Calculated properties

1. AlAg₂(100) surface in C2/m, No. 12, 19.8 Å slab: r²SCAN+rVV10 (remark: doubtful: it includes the strain energy of another functional's geometry) γ_surf 1.33 J/m²
2. Nb₅Ta₂(0001) surface in R-3m, No. 166, 13.3 Å slab: PET-MAD-S 1.6 (machine-learned potential) γ_surf 2.92 J/m²
3. Ga₂LaSi₂(10-11) surface in P-3m1, No. 164, 13.0 Å slab: HSE (remark: doubtful: it includes the strain energy of another functional's geometry) γ_surf 0.95 J/m²
4. Ni₄TiP₂(001) surface in P4₂/mnm, No. 136, 3.5 Å slab: r²SCAN+rVV10 γ_surf 2.26 J/m²
5. CaBa₄Te₅(11-20) surface in R-3m, No. 166, 9.6 Å slab: r²SCAN+SOC (remark: doubtful: it includes the strain energy of another functional's geometry) γ_surf 0.54 J/m²
6. Zr2Ir6B in Fm-3m, (111) surface, 18.6 Å film: r²SCAN γ_surf 2.54 J/m²
7. BNbO₄(110) surface in F-43m, No. 216, 13.4 Å slab: LDA (remark: doubtful: it includes the strain energy of another functional's geometry) γ_surf 1.77 J/m²
8. YHOSe(100) surface in P2₁/m, No. 11, 15.4 Å slab: r²SCAN γ_surf 0.54 J/m²
9. Sr4Mg5La in P4/mmm, (110) surface, 8.6 Å film: r²SCAN γ_surf 0.58 J/m²
10. Ni₂Co₅Fe₂Si(110) surface in P4/mmm, No. 123, 3.5 Å slab: GGA-PBEsol γ_surf 2.56 J/m²
11. InPt₂U₂(100) surface in P4₂/mnm, No. 136, 14.8 Å slab: SevenNet-0 (machine-learned potential) γ_surf 1.24 J/m²
12. Ag₂MgSiSSe₃(010) surface in Cm, No. 8, 16.2 Å slab: PBEsol+D3(BJ) (remark: doubtful: it includes the strain energy of another functional's geometry) γ_surf 0.70 J/m²
13. CeRuSn in C2/m, (001) surface, 4.8 Å film: r²SCAN+SOC (remark: doubtful: it includes the strain energy of another functional's geometry) γ_surf 1.17 J/m²
14. AuSrBa₄(010) surface in P2₁/m, No. 11, 16.7 Å slab: BLYP+D3(BJ) (remark: doubtful: it includes the strain energy of another functional's geometry) γ_surf 0.64 J/m²
15. ZnInAsTe in R3m, (11-20) surface, 8.6 Å film: GGA-PBEsol γ_surf 0.44 J/m²
16. AuTi₆As₂(10-10) surface in P-62m, No. 189, 6.1 Å slab: GGA-PBEsol γ_surf 2.09 J/m²
17. HgMgSe₂(110) surface in I-42d, No. 122, 8.5 Å slab: HSE γ_surf 0.30 J/m²
18. AuNbTi(100) surface in P4/nmm, No. 129, 8.3 Å slab: PET-MAD-S 1.6 (machine-learned potential) γ_surf 2.17 J/m²
19. PdPt₄Ru(110) surface in P4/mmm, No. 123, 5.8 Å slab: optB88-vdW (remark: doubtful: it includes the strain energy of another functional's geometry) γ_surf 2.24 J/m²
20. AlCo₃(11-20) surface in P-6m2, No. 187, 6.4 Å slab: PET-OMat-S (machine-learned potential) γ_surf 2.04 J/m²
21. CdPb₄S₅(110) surface in I4, No. 79, 19.4 Å slab: PET-OMat-S (machine-learned potential) γ_surf 0.19 J/m²
22. RhTi₂(110) surface in I4/mmm, No. 139, 10.7 Å slab: vdW-DF-cx (remark: doubtful: it includes the strain energy of another functional's geometry) γ_surf 2.60 J/m²
23. YLaGeSe(11-20) surface in R3m, No. 160, 8.4 Å slab: MS1 (remark: doubtful: it includes the strain energy of another functional's geometry) γ_surf 1.08 J/m²
24. K3LaF6 in C2/m, (010) surface, 6.7 Å film: r²SCAN+SOC (remark: doubtful: it includes the strain energy of another functional's geometry) γ_surf 0.25 J/m²